[HSE] monoclinic Ti4Nb4Si5Ge3 (Pm, No. 6), neutral niobium vacancy (next to 4 Ge, 2 Nb, 4 Si and 2 Ti), 32-atom cell, from the pure elements (remark: doubtful: it includes the strain energy of another functional's geometry): energy of formation = 2.08 eV
[r2SCAN+rVV10] trigonal Fe6SiGe2 (P31m, No. 157), neutral iron vacancy (13-fold site), 27-atom cell, from the pure elements: energy of formation = 1.02 eV
[r2SCAN+SOC] tetragonal TiPd4Au3 (I4/mmm, No. 139), neutral hydrogen interstitial defect, 32-atom cell, from the pure elements (remark: doubtful: it includes the strain energy of another functional's geometry): energy of formation = 0.42 eV
[GGA-PBEsol] Ge4Si11C (Cm), neutral Ge vacancy (site 2 of 4), 32-atom cell, from the pure elements: energy of formation = 2.51 eV
[HSE] SrAg2S2 (I41/amd), neutral Ag vacancy, 30-atom cell, from the pure elements (remark: doubtful: it includes the strain energy of another functional's geometry): energy of formation = 1.85 eV
[DFT-LDA] trigonal GaAl3Sb4 (P3m1, No. 156), neutral aluminum on the antimony site (site 4 of 4), 32-atom cell, from the pure elements (remark: doubtful: it includes the strain energy of another functional's geometry): energy of formation = 2.26 eV
[GGA-PBEsol] Cd6SSe5 (P31m), neutral O interstitial, 36-atom cell, from the pure elements: energy of formation = 0.05 eV
[r²SCAN] Ti3Ta2NbRu6 (I4/mmm), neutral Ru vacancy (next to 2 Nb, 2 Ta and 4 Ti), 24-atom cell, from the pure elements: energy of formation = 1.67 eV
[PET-OMat-S (machine-learned potential)] Mg3MnN3 (P-3), neutral Mg interstitial, 42-atom cell, from the pure elements: energy of formation = 1.45 eV
[GGA-PBEsol] Sn8Si7C (Cm), neutral C-on-Si antisite (site 2 of 7), 48-atom cell, from the pure elements: energy of formation = 1.98 eV
[GGA-PBEsol] In2GaTe2Se (I4mm), neutral Ga vacancy, 30-atom cell, from the pure elements: energy of formation = 0.21 eV
[PET-MAD-S 1.6 (machine-learned potential)] Pd8AuSn2 (Immm), neutral Pd vacancy (next to 1 Au, 8 Pd and 3 Sn), 33-atom cell, from the pure elements: energy of formation = 1.13 eV
[GGA-PBEsol] hexagonal Cs4RbKSb2 (P-6m2, No. 187), neutral antimony vacancy (next to 8 Cs and 3 Rb), 32-atom cell, from the pure elements: energy of formation = 2.29 eV
[DFT-LDA] tetragonal CrCoAl5 (P4/mmm, No. 123), neutral chromium on the cobalt site, 28-atom cell, from the pure elements (remark: doubtful: it includes the strain energy of another functional's geometry): energy of formation = 2.13 eV
[r²SCAN] triclinic TiMo2NbC4 (P-1, No. 2), neutral carbon vacancy (next to 3 Mo, 2 Nb and 1 Ti), 32-atom cell, from the pure elements: energy of formation = -0.35 eV
[r²SCAN] monoclinic Rb3VCO8 (Cm, No. 8), neutral oxygen vacancy (site 4 of 6), 26-atom cell, from the pure elements: energy of formation = 4.59 eV
[HSE] Au4AgZn2Al (R-3m), neutral Au vacancy (8-fold site), 32-atom cell, from the pure elements (remark: doubtful: it includes the strain energy of another functional's geometry): energy of formation = 0.62 eV
[r²SCAN] MgIr2 (P63/mmc), neutral Mg-on-Ir antisite (6-fold site), 36-atom cell, Ir-rich: energy of formation = 1.15 eV
[GAM] trigonal MgCdZnSe3 (P3m1, No. 156), neutral magnesium vacancy (site 2 of 2), 48-atom cell, from the pure elements (remark: doubtful: it includes the strain energy of another functional's geometry): energy of formation = 3.49 eV
[PET-OMat-S (machine-learned potential)] cubic NbRh7 (Fm-3m, No. 225), neutral niobium on the rhodium site (next to 12 Rh), 32-atom cell, Nb-rich: energy of formation = -2.05 eV
[GGA-PBEsol] cubic ZrNi4Ga (F-43m, No. 216), neutral gallium on the zirconium site, 24-atom cell, from the pure elements: energy of formation = 1.69 eV
[PET-OMat-S+D3(BJ) (machine-learned potential)] orthorhombic MgHfNi2Bi2 (Fdd2, No. 43), neutral hafnium self-interstitial, 24-atom cell, from the pure elements: energy of formation = 2.33 eV
[HSE] tetragonal Zn4SSe3 (I-42m, No. 121), neutral selenium on the sulfur site, 32-atom cell, from the pure elements (remark: doubtful: it includes the strain energy of another functional's geometry): energy of formation = 0.20 eV
[PET-OMat-S (machine-learned potential)] Cd2Zn2SSe3 (P3m1), neutral Zn vacancy (next to 4 Se), 32-atom cell, from the pure elements: energy of formation = 3.04 eV
[r²SCAN] tetragonal MnHfAs2O8 (I-4m2, No. 119), neutral oxygen vacancy (2-fold site), 36-atom cell, from the pure elements (remark: not the ground state): energy of formation = 2.56 eV
[PET-OMat-S (machine-learned potential)] tetragonal NpAu2Si2 (I4/mmm, No. 139), neutral silicon on the gold site, 25-atom cell, from the pure elements: energy of formation = 1.06 eV
[rVV10] Pt3TeS2Se3 (Cm), neutral S vacancy (site 2 of 2), 27-atom cell, from the pure elements: energy of formation = 1.59 eV
[GGA-PBEsol] monoclinic Ti2CrTa3C6 (C2/m, No. 12), neutral chromium on the tantalum site (site 1 of 2), 24-atom cell, from the pure elements: energy of formation = 2.02 eV
[MACE-MPA-0 (machine-learned potential)] monoclinic YAlGe2O7 (C2, No. 5), neutral germanium vacancy, 33-atom cell, from the pure elements: energy of formation = 10.26 eV
[r2SCAN+D3(BJ)] monoclinic Hf3TaS4Se4 (Cm, No. 8), neutral selenium vacancy (site 4 of 4), 24-atom cell, from the pure elements: energy of formation = 3.99 eV
[r²SCAN] Sn3Sb4 (P-43m), neutral Sn vacancy, 28-atom cell, Sb-rich (remark: doubtful: it includes the strain energy of another functional's geometry): energy of formation = 2.25 eV
[r²SCAN] tetragonal Be12Pd (I4/mmm, No. 139), neutral hydrogen interstitial defect, 52-atom cell, Be-rich: energy of formation = 1.23 eV